First-principles data

optB88-vdW//r2SCAN+rVV10 predicts that a full inhibitor layer of chlorotrimethylsilane (bound by SiMe3Cl → SiC3H9* + Cl*) on bare W(110) (1.48 nm² cell, 2.0 molecules per nm²) (remark: r2SCAN+rVV10 missed its lab check on layers' densities and losses; its electronic state is in doubt) has a mean reaction energy per molecule of -1.99 eV and a reaction energy of putting back the most weakly held molecule of -2.00 eV.

optB88-vdW//r2SCAN+rVV10 gives a full inhibitor layer of butanoic acid (bound by nPrCOOH + OH* → C4H7O2* + H2O) on a-HfO2 (6.7 OH/nm²) (supercell area 1.19 nm², surface density 5.0 molecules per nm²) (remark: r2SCAN+rVV10 missed its lab check on layers' densities and losses; one patch of a glass that a learned potential made) a mean reaction energy per molecule of -0.73 eV and a reaction energy of putting back the most weakly held molecule of -0.34 eV.

RPBE//r2SCAN+rVV10 gives a full inhibitor layer of CF3C2H4SH (bound by CF3C2H4SH → C3H4SF3* + ½ H2) on bare Mo(110) (1.54 nm² cell, 5.9 molecules per nm²) (remark: r2SCAN+rVV10 missed its lab check on layers' densities and losses; its electronic state is in doubt) a mean reaction energy per molecule of -0.99 eV and a reaction energy of putting back the most weakly held molecule of 0.27 eV.

r2SCAN+rVV10 predicts that a full inhibitor layer of bis(dimethylamino)dimethylsilane (bound by SiMe2(NMe2)2 + H* → SiC4H12N* + C2H7N) on TiN(111) capped by 1 ML O in the next-layer N positions, with one in three O bearing H (supercell area 1.62 nm², surface density 1.8 molecules per nm²) (remark: this method missed its lab check on layers' densities and losses; sensitive to the site; some protons have moved; this layer may not form) has a mean reaction energy per molecule of -1.24 eV and a reaction energy of putting back the most weakly held molecule of -0.67 eV.

optB88-vdW//r2SCAN+rVV10 predicts that a full inhibitor layer of benzaldehyde (bound by benzaldehyde + H* → C7H7O*) on non-crystalline Si3N4 with 4.3 surface NH2 and 4.3 surface NH per square nanometer (supercell area 1.16 nm², surface density 4.3 molecules per nm²) (remark: r2SCAN+rVV10 missed its lab check on layers' densities and losses; one patch of a glass that a learned potential made; the slab has a lower form; this layer may not form) has a mean reaction energy per molecule of -0.91 eV and a reaction energy of putting back the most weakly held molecule of -0.86 eV.

rev-vdW-DF2//r2SCAN+rVV10 predicts that a full inhibitor layer of FC6H4NH2 (bound by FC6H4NH2 → C6H5NF* + ½ H2) on bare Cu(111) (1.48 nm² cell, 5.4 molecules per nm²) (remark: r2SCAN+rVV10 missed its lab check on layers' densities and losses; the full layer is unfavourable at 200 °C and 100 Pa) has a mean reaction energy per molecule of -0.09 eV and a reaction energy of putting back the most weakly held molecule of 0.15 eV.

HSE06-D3(BJ)//r2SCAN+rVV10 gives a full inhibitor layer of CF3C2H4SH (bound by CF3C2H4SH + OH* → C3H4SF3* + H2O) on amorphous SiO2 with 4.1 OH per nm² (1.45 nm² cell, 3.4 molecules per nm²) (remark: r2SCAN+rVV10 missed its lab check on layers' densities and losses; one patch of a glass that a learned potential made; the full layer is unfavourable at 200 °C and 100 Pa; the slab has a lower form; this layer may not form) a mean reaction energy per molecule of 0.31 eV and a reaction energy of putting back the most weakly held molecule of 0.38 eV.

rev-vdW-DF2//r2SCAN+rVV10 gives a full inhibitor layer of butylsilane (bound by SiH3(nBu) + H* → SiC4H11* + H2) on a-Al2O3 (7.2 OH/nm²) (supercell area 1.11 nm², surface density 2.7 molecules per nm²) (remark: r2SCAN+rVV10 missed its lab check on layers' densities and losses; one patch of a glass that a learned potential made; sensitive to the site; the slab has a lower form) a mean reaction energy per molecule of -1.34 eV and a reaction energy of putting back the most weakly held molecule of -1.13 eV.

rev-vdW-DF2//r2SCAN+rVV10 predicts that a full inhibitor layer of isopropanol (bound by iPrOH → C3H7O* + ½ H2) on bare Ru(0001) (1.57 nm² cell, 3.8 molecules per nm²) (remark: r2SCAN+rVV10 missed its lab check on layers' densities and losses) has a mean reaction energy per molecule of -0.94 eV and a reaction energy of putting back the most weakly held molecule of -0.72 eV.